DFT results

- cubic scandium sesquioxide, magnesium-for-scandium substitution next to a magnesium-for-scandium substitution, lowest-energy configuration for each charge state: hybrid DFT (HSE06) (remark: the pair may not be bound; not checked against measurements) transition level (0/-2) above Ev 1.37 eV, pressure coefficient of ε(0/-2) − EV 5 meV/GPa, pressure coefficient of EC − ε(0/-2) 4 meV/GPa
- Al2SbAs (P-4m2), H on Sb's site, an ordered alloy: DD-RSH-CAM (remark: a charge may not be stable; spin-orbit coupling matters here, and is left out) transition level (+2/0) above Ev 0.27 eV, transition level (+2/0) below Ec 1.15 eV
- B-diniobium pentoxide (C2/c), potassium interstitial: hybrid DFT (HSE06) (remark: a lower state may be missing; not converged with the cell's size; the host's gap is unsure; this method missed its lab check) donor level (+1/0) above Ev 3.97 eV, donor level (+1/0) below Ec 0.12 eV
- alpha-dibismuth tritelluride, cadmium-for-bismuth substitution: DD-RSH-CAM + a hydrogenic model with r2SCAN's band mass (remark: spin-orbit coupling matters here, and is left out; this method missed its lab check) acceptor level (0/-1) above Ev 0.00 eV, acceptor level (0/-1) below Ec 0.70 eV
- complex of two neighboring Cl_Se defects, one in each Se plane, in free-standing single-layer 2H-WSe2: hybrid DFT (HSE06) (remark: such values missed their lab check) double donor level (+2/+1) above Ev 0.32 eV, double donor level (+2/+1) below Ec 1.75 eV, ε(+2/+1) − E_vac -5.15 eV, donor level (+1/0) above Ev 0.97 eV, donor level (+1/0) below Ec 1.11 eV, ε(+1/0) − E_vac -4.51 eV
- zircon-type ZrSiO4, hydrogen interstitial, spin magnetic moments of 0 and 1 μB in charge states +1 and 0, respectively: DFT (r2SCAN) (remark: one charge is never the lowest (negative U); this method missed its lab check) donor level (+1/0) above Ev 5.03 eV, donor level (+1/0) below Ec 0.21 eV
- rhombohedral yttrium oxide fluoride, vanadium-for-yttrium substitution: DD-RSH-CAM (remark: less sure for a partly filled d or f shell; the carriers may be the host's own; a charge may not be stable; the host's gap may be too wide; this method missed its lab check) transition level (-3/-4) above Ev 8.07 eV, transition level (-3/-4) below Ec 0.46 eV
- cubic InAl3As4 (P-43m), platinum-for-indium substitution, ordered phase of the alloy: DD-RSH-CAM (remark: spin-orbit coupling matters here, and is left out; less sure for a partly filled d or f shell) donor level (+1/0) above Ev 0.54 eV, donor level (+1/0) below Ec 1.72 eV, acceptor level (0/-1) above Ev 1.15 eV, acceptor level (0/-1) below Ec 1.11 eV, double acceptor level (-1/-2) above Ev 1.66 eV, double acceptor level (-1/-2) below Ec 0.60 eV